{"compound": "amorphous phase of InGaZnO4 (270 K/ps quench)", "system": "O atom (neighbours Zn at 1.85 Å (which has 4 O), Zn at 1.92 Å (4 O), In at 2.08 Å (6 O)), defect-free, melt-quenched sample 2, broadened by 1 eV, energy scale aligned to the experimental peak of ZnO", "method": "r2SCAN with half a core hole", "remark": "such values missed their lab check; a learned potential made the glass", "leading-edge position of the O K-edge XAS at σ_abs = 0.25 Mb [eV]": 531.42, "absorption-weighted mean photon energy ⟨E⟩ at the O K edge from 528 to 548 eV [eV]": 538.91, "photon energy of the 1st of 5 absorption maxima at the oxygen K edge [eV]": 533.9, "O K-edge photoabsorption peak location (no. 2 of 5) [eV]": 535.2, "oxygen K-edge NEXAFS peak position (3rd peak out of 5) [eV]": 537.7, "O K-edge XAS peak position (4th of 5 peaks) [eV]": 541.8}
{"compound": "a-InGaZnO (In:Ga:Zn = 3:1:2)", "system": "O atom (neighbours Ga at 1.96 Å (which has 5 O), In at 2.04 Å (5 O), In at 2.20 Å (5 O), In at 2.24 Å (6 O)), lower-energy rearrangement of defect-free quenched sample 4, with a broadening of 1 eV, photon energies calibrated to the peak measured for ZnO", "method": "r2SCAN with a full core hole", "remark": "such values missed their lab check; a learned potential made the glass", "leading-edge position of the O K-edge XAS at σ_abs = 0.25 Mb [eV]": 532.02, "absorption-weighted mean photon energy ⟨E⟩ at the O K edge from 528 to 548 eV [eV]": 538.50, "photon energy of the 1st of 2 absorption maxima at the oxygen K edge [eV]": 535.3, "O K-edge photoabsorption peak location (no. 2 of 2) [eV]": 537.5}
{"compound": "amorphous ternary oxide containing indium and gallium in a mole ratio of 3 to 1", "system": "O atom (neighbours In at 2.08 Å (which has 5 O), In at 2.08 Å (5 O), In at 2.13 Å (6 O)), defect-free, melt-quenched sample 2, broadened by 1 eV, energy scale aligned to the experimental peak of ZnO", "method": "r2SCAN with half a core hole", "remark": "such values missed their lab check; a learned potential made the glass", "leading-edge position of the O K-edge XAS at σ_abs = 0.25 Mb [eV]": 531.11, "absorption-weighted mean photon energy ⟨E⟩ at the O K edge from 528 to 548 eV [eV]": 538.43, "photon energy of the 1st of 3 absorption maxima at the oxygen K edge [eV]": 533.2, "O K-edge photoabsorption peak location (no. 2 of 3) [eV]": 539.4, "oxygen K-edge NEXAFS peak position (3rd peak out of 3) [eV]": 543.4}
{"compound": "a-InGaZnO (In:Ga:Zn = 5:1:3)", "system": "O atom (neighbours Zn at 1.96 Å (which has 4 O), In at 2.04 Å (5 O), In at 2.15 Å (5 O), In at 2.41 Å (6 O)), defect-free, melt-quenched sample 4, broadened by 1 eV, energy scale aligned to the experimental peak of ZnO", "method": "r2SCAN with half a core hole", "remark": "such values missed their lab check; a learned potential made the glass", "leading-edge position of the O K-edge XAS at σ_abs = 0.25 Mb [eV]": 531.23, "absorption-weighted mean photon energy ⟨E⟩ at the O K edge from 528 to 548 eV [eV]": 538.48, "photon energy of the 1st of 2 absorption maxima at the oxygen K edge [eV]": 534.0, "O K-edge photoabsorption peak location (no. 2 of 2) [eV]": 539.6}
{"compound": "a-InGaZnO (In:Ga:Zn = 5:1:6)", "system": "O atom (neighbours Ga at 1.84 Å (which has 4 O), In at 2.21 Å (6 O), In at 2.36 Å (5 O)), defect-free, melt-quenched sample 3, broadened by 1 eV, energy scale aligned to the experimental peak of ZnO", "method": "LAK with a full core hole on r2SCAN geometries", "remark": "such values missed their lab check; a learned potential made the glass", "leading-edge position of the O K-edge XAS at σ_abs = 0.25 Mb [eV]": 531.48, "absorption-weighted mean photon energy ⟨E⟩ at the O K edge from 528 to 548 eV [eV]": 538.02, "photon energy of the 1st of 3 absorption maxima at the oxygen K edge [eV]": 532.8, "O K-edge photoabsorption peak location (no. 2 of 3) [eV]": 537.0, "oxygen K-edge NEXAFS peak position (3rd peak out of 3) [eV]": 540.2}
{"compound": "a-InGaZnO (In:Ga:Zn = 1:1:4)", "system": "O atom (neighbours Zn at 1.94 Å (which has 4 O), Zn at 1.95 Å (4 O), Zn at 2.01 Å (4 O), Zn at 2.02 Å (3 O); 2.6 Å from the defect) at an O vacancy (charge 0; the missing O was bonded to 1 In and 3 Zn; nearest metals Zn at 1.5 Å, Zn at 1.7 Å, In at 1.9 Å, Zn at 2.5 Å and Zn at 3.6 Å), broadened by 1 eV, energy scale aligned to the experimental peak of ZnO", "method": "r2SCAN with half a core hole", "remark": "such values missed their lab check; a learned potential made the glass", "leading-edge position of the O K-edge XAS at σ_abs = 0.25 Mb [eV]": 532.17, "absorption-weighted mean photon energy ⟨E⟩ at the O K edge from 528 to 548 eV [eV]": 538.76, "O K-edge absorption peak energy (single peak) [eV]": 536.5}
{"compound": "In2O3 in the amorphous phase", "system": "O atom (neighbours In at 2.07 Å (which has 5 O), In at 2.14 Å (5 O), In at 2.18 Å (5 O), In at 2.33 Å (6 O)), defect-free, melt-quenched sample 4, broadened by 1 eV, energy scale aligned to the experimental peak of ZnO", "method": "LAK with a full core hole on r2SCAN geometries", "remark": "such values missed their lab check; a learned potential made the glass", "leading-edge position of the O K-edge XAS at σ_abs = 0.25 Mb [eV]": 531.68, "absorption-weighted mean photon energy ⟨E⟩ at the O K edge from 528 to 548 eV [eV]": 538.24, "photon energy of the 1st of 2 absorption maxima at the oxygen K edge [eV]": 533.3, "O K-edge photoabsorption peak location (no. 2 of 2) [eV]": 537.8}
{"compound": "a-InGaZnO (In:Ga:Zn = 4:2:3)", "system": "O atom (neighbours Zn at 1.93 Å (which has 4 O), Zn at 2.01 Å (4 O), In at 2.17 Å (6 O), In at 2.24 Å (6 O)), defect-free, melt-quenched sample 1, broadened by 1 eV, energy scale aligned to the experimental peak of ZnO", "method": "r2SCAN with a full core hole", "remark": "such values missed their lab check; a learned potential made the glass", "leading-edge position of the O K-edge XAS at σ_abs = 0.25 Mb [eV]": 531.97, "absorption-weighted mean photon energy ⟨E⟩ at the O K edge from 528 to 548 eV [eV]": 538.33, "photon energy of the 1st of 2 absorption maxima at the oxygen K edge [eV]": 534.3, "O K-edge photoabsorption peak location (no. 2 of 2) [eV]": 536.4}